First-principles data

HISS run on O-deficient site (V_O) with added N close to the a-Al2O3/a-InGa3Zn2O8 interface, 0.4 Å into the amorphous Al2O3 from interface 2 (remark: one site in one model; includes a wider rearrangement of the stack; not checked against measurements) finished: binding energy of N relative to a free N atom (positive if bound), charge state +1 before and after binding = 5.86 eV
DFT (r2SCAN) run on an O vacancy with added N near the interface of amorphous SiO2 on amorphous InGaZnO4, 1.3 Å into the amorphous InGaZnO4 from interface 1 (remark: one site in one model; not checked against measurements) finished: binding energy of N relative to a free N atom (positive if bound), charge state +1 before and after binding = 3.10 eV, binding energy of N relative to a free N atom (positive if bound), charge state 0 before and after binding = 3.97 eV